Simulation summary

Task: estimate the r2SCAN result for Al2Cs2P2S in C2/m (ε_biax = +2% in the (001) plane).
Answer: elastic strain energy 5.529 meV per atom and mean biaxial stress (tension positive) 1.529 GPa

Q: What does Stillinger-Weber (force field) give for S2Se2TeZn5 in R3m (ε_biax = -1.5% in the (10-10) plane)?
A: The elastic strain energy is 4.689 meV per atom and the mean biaxial stress (tension positive) is -2.213 GPa.

Task: estimate the MACE-MPA-0 (machine-learned potential) result for AlB2GaP4 in Pm (ε_biax = -1.6% in the (100) plane).
Answer: elastic strain energy 4.833 meV per atom and mean biaxial stress (tension positive) -3.089 GPa

Q: What does PBEsol give for Ge2Si3Sn in I-4m2 (uniaxial strain ∥ [001]: -3.6%, transverse dimensions constant)?
A: The elastic strain energy is 11.45 meV per atom and the stress along the uniaxial loading direction (positive for tension) is -4.346 GPa.

Q: What does PBEsol give for Pb2S3SeSn2 in R-3m (uniaxially strained by -3% along [0001])?
A: The elastic strain energy is 3.636 meV per atom and the stress along the uniaxial loading direction (positive for tension) is -1.491 GPa.

Task: estimate the r2SCAN result for GaIO6Pb in P312 (+1% biaxial strain parallel to (0001), zero out-of-plane strain).
Answer: elastic strain energy 2.776 meV per atom and mean biaxial stress (tension positive) 3.143 GPa

Task: estimate the PET-OMAD-S (machine-learned potential) result for IrNb in P4/mmm (+1.6% biaxial strain parallel to (110), zero out-of-plane strain).
Answer: elastic strain energy 13.62 meV per atom and mean biaxial stress (tension positive) 8.401 GPa

Q: What does r2SCAN give for As7BGa5In in R3m (uniaxially strained by +3% along [0001])?
A: The elastic strain energy is 9.085 meV per atom and the stress along the uniaxial loading direction (positive for tension) is 4.330 GPa.

Task: estimate the PBEsol result for AlAs3Ga2InSb in Cm (+2% biaxial strain parallel to (100), zero out-of-plane strain).
Answer: elastic strain energy 8.964 meV per atom and mean biaxial stress (tension positive) 2.680 GPa

Task: estimate the r2SCAN result for CCdN2 in R-3m (+4.5% shear, axes [0001] and [11-20]).
Answer: elastic strain energy 0.936 meV per atom and shearing stress (τ) 0.485 GPa

Task: estimate the GFN1-xTB (tight binding) result for Si2Sn in I-4m2 (ε_biax = -2% in the (001) plane).
Answer: elastic strain energy 6.007 meV per atom and mean biaxial stress (tension positive) -1.950 GPa

Task: estimate the BLYP result for Ru2SiZr in Fm-3m (uniaxially strained by -2% along [001]).
Answer: elastic strain energy 5.765 meV per atom and stress along the uniaxial loading direction (positive for tension) -5.924 GPa

Task: estimate the PET-OMAD-S (machine-learned potential) result for Y2CS in R3m (-1.5% biaxial strain in the (11-20) plane).
Answer: elastic strain energy 5.929 meV per atom and mean biaxial stress (tension positive) -3.470 GPa

Q: What does r2SCAN give for ilmenite CdO3Sn (uniaxially strained by +0.75% along [11-20])?
A: The elastic strain energy is 0.407 meV per atom and the stress along the uniaxial loading direction (positive for tension) is 1.345 GPa.

Task: estimate the MACE-MPA-0 (machine-learned potential) result for InAuI2 in C2/m (-1% uniaxial strain along [100]).
Answer: elastic strain energy 0.041 meV per atom and stress along the uniaxial loading direction (positive for tension) -0.035 GPa

Task: estimate the SevenNet-0 (machine-learned potential) result for Ta4FeCo in I422 (+1.5% shear strain between [110] and [001]).
Answer: elastic strain energy 0.490 meV per atom and shearing stress (τ) 0.670 GPa

Q: What does r2SCAN give for AlInP2 in I-42d (ε_biax = -3% in the (001) plane)?
A: The elastic strain energy is 15.66 meV per atom and the mean biaxial stress (tension positive) is -3.765 GPa.

Task: estimate the r2SCAN result for AlN2Sc in P3m1 (uniaxially strained by -2.25% along [11-20]).
Answer: elastic strain energy 3.994 meV per atom and stress along the uniaxial loading direction (positive for tension) -4.647 GPa

Task: estimate the PBEsol result for half-Heusler BiRhZr (ε_biax = +1% in the (001) plane).
Answer: elastic strain energy 2.943 meV per atom and mean biaxial stress (tension positive) 2.179 GPa

Task: estimate the OFR2 result for Si2GeSn in Fmm2 (+1% uniaxial strain along [001]).
Answer: elastic strain energy -0.199 meV per atom and stress along the uniaxial loading direction (positive for tension) 0.918 GPa

Task: estimate the PET-OMat-S (machine-learned potential) result for Cs2F5Mo in P4/mmm (ε_biax = -0.75% in the (001) plane) (remark: not the ground state).
Answer: elastic strain energy 0.291 meV per atom and mean biaxial stress (tension positive) -0.256 GPa

Task: estimate the LDA result for CaOSZn in P63mc (uniaxially strained by +0.75% along [11-20]).
Answer: elastic strain energy 0.311 meV per atom and stress along the uniaxial loading direction (positive for tension) 0.801 GPa

Task: estimate the SCAN+rVV10 result for AlBN2 in P-4m2 (-3% uniaxial strain along [100]).
Answer: elastic strain energy 13.65 meV per atom and stress along the uniaxial loading direction (positive for tension) -18.43 GPa

Task: estimate the PET-OMat-S+D3(BJ) (machine-learned potential) result for alpha-O2Pt in P63mc (ε_biax = -2% in the (0001) plane).
Answer: elastic strain energy 12.39 meV per atom and mean biaxial stress (tension positive) -8.319 GPa